First-principles data

melt-quenched amorphous 75SnO2·21.9Ga2O3·3.1In2O3 was studied in r²SCAN+rVV10 (remark: a learned potential made the glass), where its material density equals 6.302 g/cc, its modulus of elasticity equals 130 GPa, its mean cation coordination number equals 5.51, its average bond distance equals 2.025 angstrom and its formation energy equals -1.83 eV/atom.

Within r²SCAN+rVV10, melt-quenched amorphous Al0.81Hf0.19O1.346N0.166 (remark: a learned potential made the glass) is found to have a material density of 4.702 g/cc, a modulus of elasticity of 172 GPa, a mean cation coordination number of 4.78, an average bond distance of 1.888 angstrom and a formation energy of -3.09 eV/atom.